When the second transition state in the aqueous cleavage of the Si-Cl bond of Si(SiH3)3-Cl (a cluster model of silicon after a halogen's etch) by water (2 further explicit waters, in pure water, associative path; at this point: Si-Cl breaks and H transfer) is calculated with B3LYP-D4/C-PCM, the r(Si–Cl_leaving) is 2.742 Å and the imaginary-mode frequency ν_i (magnitude) is 412 1/cm.
When the gas-phase silylation reaction MoCl5 + Si2Cl6 → Mo(SiCl3)Cl4 + SiCl4 is calculated with ωB97X-D3(BJ), the Si-Cl distance (new bond, second product) is 2.02 Å, the Mayer bond order (MBO) of the newly formed Si–Cl bond in the second product is 1.25 and the Hirshfeld charge on Si in the second product is 0.34 e.
When the gas-phase ligand exchange RhCl3 + Si(CH3)3(N(CH3)2) → Rh(N(CH3)2)Cl2 + SiCl(CH3)3 is calculated with ωB97X-D3(BJ), the Si-Cl distance (new bond, second product) is 2.08 Å, the Mayer bond order (MBO) of the newly formed Si–Cl bond in the second product is 1.09 and the Hirshfeld charge on Si in the second product is 0.39 e.
When the gas-phase protolysis SiCl(CH3)3 + CH3C(O)OH → Si(CH3)3(OC(CH3)(O)) + HCl is calculated with ωB97X-D3(BJ), the r(Si–Cl) of the reacting bond in the first reactant is 2.08 Å, the MBO(Si–Cl) for the reacting bond in the first reactant is 1.09, the Hirshfeld atomic charge on silicon in reactant 1 is 0.39 e, the length of the reacting H–O bond in the second reactant is 0.97 Å and the Mayer bond order (MBO) of the reactive H–O bond in the second reactant is 0.95.
When the product complex of the vapor-phase ligand redistribution RhCl3 + SiH2Cl2 → RhHCl2 + SiHCl3 (singlet) is calculated with ωB97X-D3(BJ), the Si–Cl distance (bond formed in the reaction) is 2.08 Å and the MBO of the Si–Cl bond that forms in the reaction is 1.02.
When the gas-phase oxidative addition Rh(hfac)(CO)2 + SiH2Cl2 → Rh(SiH2Cl)(hfac)Cl(CO)2 (hfac: hexafluoroacetylacetonate) is calculated with ωB97X-D3(BJ) (remark: a species has a lower, rearranged form), the Si···Cl distance for the cleaved bond in the product is 2.85 Å, the MBO(Si···Cl) for the cleaved bond in the product is 0.13, the length of the new rhodium–silicon bond in the reaction product is 2.32 Å, the MBO of the newly formed Rh–Si bond in the product is 0.83, the length of the new rhodium–chlorine bond in the reaction product is 2.31 Å and the MBO of the newly formed Rh–Cl bond in the product is 0.94.
We ran ωB97X-D3(BJ) on the gas-phase insertion SiHCl3 + SiHCl → SiHCl2SiHCl2 and found that its r(Si–Cl) of the reacting bond in the first reactant is 2.03 Å, its MBO(Si–Cl) for the reacting bond in the first reactant is 1.22 and its Hirshfeld atomic charge on silicon in reactant 1 is 0.35 e.
When the transition state of the gas-phase silylation Ti(N(CH3)2)2Cl2 + Si2H6 → Ti(N(CH3)2)2(SiH3)Cl + SiH3Cl (singlet path) is calculated with ωB97X-D3(BJ), the d(Si–Cl) of the forming bond is 2.28 Å and the Mayer bond order of the developing silicon–chlorine bond is 0.67.
We ran ωB97X-D3(BJ) on the transition state of the gas-phase protolysis SiH2Cl2 + CH3SH → SiH2ClSCH3 + HCl (singlet path) and found that its d(Si–Cl) of the breaking bond is 2.61 Å, its MBO of the breaking Si–Cl bond is 0.48, its d(H–S) of the breaking bond is 1.46 Å, its MBO of the breaking H–S bond is 0.69, its d(Si–S) of the forming bond is 2.23 Å and its Mayer bond order of the developing silicon–sulfur bond is 0.85.
We ran ωB97X-D3(BJ) on the reaction of SiHClI2 with HCl to form SiCl2I2 and H2 in the gas phase and found that its new Si–Cl bond length in the first product is 2.03 Å, its Mayer bond order of the new Si-Cl bond in the first product is 1.25, its q_Si (Hirshfeld, product 1) is 0.24 e, its interatomic distance for the second product's new H-H bond is 0.76 Å and its H–H Mayer bond order (newly formed bond, second product) is 1.00.
We ran ωB97X-D3(BJ) on the transition state of the gas-phase protolysis SiHCl2OH + H2O → SiHCl(OH)2 + HCl (singlet path) and found that its d(Si–Cl) of the breaking bond is 2.56 Å, its MBO of the breaking Si–Cl bond is 0.52, its d(H–O) of the breaking bond is 1.04 Å, its MBO of the breaking H–O bond is 0.73, its d(Si–O) of the forming bond is 1.80 Å and its Mayer bond order of the developing silicon–oxygen bond is 0.77.
When the transition state of the gas-phase ligand exchange Ni(tmeda)Cl2 + SiH(CH3)3 → NiH(tmeda)Cl + SiCl(CH3)3 (triplet path; tmeda: tetramethylethylenediamine) is calculated with ωB97X-D3(BJ), the d(Si–Cl) of the forming bond is 2.37 Å and the Mayer bond order of the developing silicon–chlorine bond is 0.64.